[r²SCAN] wurtzite GaN [P63mc], Rh on Ga's site, net spin 1 μB at charge +1 and 2 μB at charge 0 (remark: such barriers missed their lab check, and real ones can be far lower): Marcus barrier height for electron trapping at the defect with charge +1 = 0.28 eV, Marcus barrier height for hole trapping at the defect with charge 0 = 0.15 eV
[r²SCAN] beta-Ga2O3, nitrogen at an interstitial site, M_tot = 1 μ_B at q = +4, M_tot = 0 μ_B at q = +3 (remark: the same atoms are lower as another defect; one charge would lose its carrier to a band; the host also self-traps holes; from an extrapolated curve; such barriers missed their lab check, and real ones can be far lower): Marcus barrier height for hole trapping at the defect with charge +3 = 0.69 eV
[r²SCAN] alpha-quartz SiO2 [P3221], Mg on Si's site next to Sn on Si's site, net spin 1 μB at charge -1 and 0 μB at charge -2, in a metastable form at charge -2 (remark: other motions may carry the capture; such barriers missed their lab check, and real ones can be far lower): Marcus barrier height for hole trapping at the defect with charge -2 = 0.43 eV
[DD-r²SCAN] zinc-blende SiGe [F-43m], C on Si's site next to a vacancy of Si, an ordered alloy, net spin 1 μB at charge +1 and 0 μB at charge 0 (remark: the same atoms are lower as another defect; the spin is unsure; may be a broken-symmetry spin state; such barriers missed their lab check, and real ones can be far lower): Marcus barrier height for hole trapping at the defect with charge 0 = 0.00 eV